1. uncovered (110) face of tungsten, O atom (bonded to H and C, and to W of the surface) of intact adsorbed HCOOH, adsorbate coverage of 0.88 per nm²: RPBE ΔSCF on r2SCAN+rVV10 geometries (remark: its lab check passed, but had no case like this) oxygen 1s electron binding energy below the Fermi level after calibration against a single experimental peak 533.36 eV
2. SiHBr⁻ formation by electron attachment to gas-phase SiHBrI with loss of a neutral iodine atom: B2GP-PLYP-D3(BJ)//ωB97X-D3(BJ) (remark: not checked against measurements) reaction threshold energy from thermochemistry at 0 K 0.70 eV
3. BeTa2 (I4/mcm, #140): r2SCAN + SOC + Boltzmann transport (remark: the same calculation in r2SCAN missed its lab check; the mean free path is too short for Boltzmann transport to be reliable) λa at 295 K, electron mean free path from (ρλ)_a/ρph,a 3.58 nm, λc at 295 K, electron mean free path from (ρλ)_c/ρph,c 3.77 nm, λe along a (current-weighted, T = 295 K) 3.94 nm, current-weighted electron MFP along c at 295 K 4.03 nm
4. hydrogenated amorphous silicon carbonitride (SiCN:H) with 39% H (modelled as Si36N22C28H54), one Cl2 molecule, at one cell's lowest site, centred 1.72 Å from the nearest atom of the undisturbed glass, closest contact Cl to N 2.32 Å: PBE0-D3(BJ) on r2SCAN+rVV10 geometries (remark: not checked against measurements; the glass is a bond-switching model; for the intact gas, which may also react with the glass) insertion energy (from the gas phase, negative when bound) -0.30 eV